Calculated properties

1. TaVCu6Zn4 [I4/mmm]: DFT (r2SCAN) (remark: doubtful) mixing energy relative to TaCu3Zn2 and VCu3Zn2 in the P4/mmm structure -0.643 meV atom⁻¹